First-principles data

Task: estimate the RPBE//rev-vdW-DF2 result for the reaction Ta(HN(CH3)2)(N(CH3)2)3(NH)* → Ta(N(CH3)2)3(NH)* + HN(CH3)2* on N-terminated ε-TaN(10-11).
Answer: activation barrier from the adsorbed reactant 0.22 eV

Task: estimate the r2SCAN+rVV10//rev-vdW-DF2 result for the Al–I scission reaction Al(C5H7O2)I2* → Al(C5H7O2)I* + I* (C5H7O2 = acac) on Al/Rh-terminated RhAl(110) (acac: acetylacetonate) (remark: the same calculation in rev-vdW-DF2 missed its lab check; an adsorbate has partly split; the barrier may be too low, as DFT didn't follow the whole path).
Answer: activation barrier from the adsorbed reactant 0.20 eV

Q: What does RPBE//rev-vdW-DF2 give for AlHCl<sub>2</sub>* → AlHCl* + Cl* on the Al-terminated θ-CuAl<sub>2</sub>(001) surface?
A: The activation barrier from the adsorbed reactant is 0.19 eV and the energy of the transition state relative to the gas-phase reactant is -0.98 eV.

Q: What does rev-vdW-DF2 give for the reaction Ru(CH2CHCHCH2)(PhEt)* → Ru(cyclo[C(CHCH3)CHCHCHCHCH])(CH2CHCHCH2)* + H* on Ru(0001) precovered with 0.6 PhEt per nm² (1.59 nm² cell, PhEt: ethylbenzene) (remark: this method missed its lab check on clean surfaces' barriers)?
A: The activation barrier from the adsorbed reactant is 0.30 eV, the energy of the transition state relative to the gas-phase reactant is -2.48 eV and the energy of the transition state less that on the clean surface, both relative to the gas is 0.44 eV.

Q: What does r2SCAN+rVV10//rev-vdW-DF2 give for the surface reaction cyclo[C(CH<sub>2</sub>CH<sub>3</sub>)(SiCl<sub>3</sub>)CHCHCHCH](ads) → EtCp(ads) + SiCl<sub>3</sub>(ads) on NiSi(111) with mixed Ni/Si termination (remark: the same calculation in rev-vdW-DF2 missed its lab check; a lower path, on which other bonds change too, may exist)?
A: The activation barrier from the adsorbed reactant is 2.25 eV and the energy of the transition state relative to the gas-phase reactant is 0.16 eV.

Q: What does optB88-vdW//rev-vdW-DF2 give for Mo(NH<sub>3</sub>)I* → Mo(NH<sub>2</sub>)I* + H* on the Mo/N-terminated β-Mo<sub>2</sub>N(001) surface (remark: the same calculation in rev-vdW-DF2 missed its lab check)?
A: The activation barrier from the adsorbed reactant is 0.75 eV.

Task: estimate the r2SCAN+rVV10//rev-vdW-DF2 result for CH<sub>3</sub>CNHCH<sub>2</sub>(ads) → CH<sub>3</sub>CNCH<sub>2</sub>(ads) + H(ads) on Ni-terminated δ-Ni<sub>2</sub>Si(100) (axes b < a < c) (remark: the same calculation in rev-vdW-DF2 missed its lab check).
Answer: activation barrier from the adsorbed reactant 1.31 eV

Task: estimate the rev-vdW-DF2 result for H<sub>2</sub>* cracking to 2 atomic H* on a CoSi<sub>2</sub>(110) slab with an Co/Si mixed termination (remark: this method missed its lab check).
Answer: activation barrier from the adsorbed reactant 0.21 eV and energy of the transition state relative to the gas-phase reactant -0.18 eV

Q: What does RPBE//rev-vdW-DF2 give for the reaction cyclo[CH(Si)CHCHCHCH]* → (Cp)* + Si* on Co/Si-terminated CoSi(100)?
A: The activation barrier from the adsorbed reactant is 0.21 eV.

Task: estimate the optB88-vdW//rev-vdW-DF2 result for the reaction TiNCl* → TiN* + Cl* on N/Ti-terminated TiN(100) (remark: the same calculation in rev-vdW-DF2 missed its lab check).
Answer: activation barrier from the adsorbed reactant 1.17 eV

Task: estimate the optB88-vdW//rev-vdW-DF2 result for the Ti(CH<sub>3</sub>)_ads → Ti_ads + CH<sub>3</sub>_ads step on the Al-terminated Al<sub>3</sub>Ti(110) surface (remark: the same calculation in rev-vdW-DF2 missed its lab check).
Answer: activation barrier from the adsorbed reactant 0.93 eV

Q: What does RPBE//rev-vdW-DF2 give for the reaction SiF* → F* + Si* on Si-terminated hexagonal MoSi2(10-11)?
A: The activation barrier from the adsorbed reactant is 1.10 eV.

Task: estimate the RPBE//rev-vdW-DF2 result for the conversion of surface-bound AlH(N(CH<sub>3</sub>)<sub>3</sub>) to surface-bound Al(N(CH<sub>3</sub>)<sub>3</sub>) plus one H adatom on the aluminum/cobalt-terminated (110) face of CoAl.
Answer: activation barrier from the adsorbed reactant 0.04 eV

Q: What does rev-vdW-DF2 give for the reaction CH2CHC(O)CHCC* → CHCHC(O)CHCC* + H* on Rh(211) (remark: this method missed its lab check)?
A: The activation barrier from the adsorbed reactant is 0.49 eV.

Q: What does RPBE//rev-vdW-DF2 give for the reaction Si<sub>3</sub>H<sub>8</sub>* → SiH<sub>3</sub>SiH<sub>2</sub>* + SiH<sub>3</sub>* on Si-terminated MnP-type RhSi(011) (axes b < a < c) (remark: it probably has a faster way to split; only an estimate, as no saddle converged; the reactant is unbound in this method, so this means little)?
A: The activation barrier from the adsorbed reactant is 0.77 eV.

Q: What does r2SCAN+rVV10//rev-vdW-DF2 give for the reaction Al(CH3CH(CH2)CH3)2(acac)* → Al(CH3CH(CH2)CH3)(acac)* + CH3CH(CH2)CH3* on Al-terminated RuAl(100) (acac: acetylacetonate) (remark: the same calculation in rev-vdW-DF2 missed its lab check)?
A: The activation barrier from the adsorbed reactant is 0.82 eV and the energy of the transition state relative to the gas-phase reactant is -2.09 eV.